First-principles data

r²SCAN run on Sn2MgCe [I-42m, #121] finished: magnetization M = 0.3 μB/atom